Compound; Space group; System; Method; Remark; Minimum optical phonon frequency ω_min at the Γ point (imaginary modes negative) [cm^-1]
H4Na4PdPt; Cmmm; -; PET-MAD-S 1.6 (machine-learned potential); -; 34.49
CCu3In; Pm-3m; using the Ni3InC cell parameters; DFT-HSE06; -; 104.5
Mn2CrSn; F-43m; -; DFT-PBEsol; doubtful; 142.2
CGeSi6; R3m; +0.8% strain applied along the [1-100] axis; PET-OMat-S (machine-learned potential); -; 87.23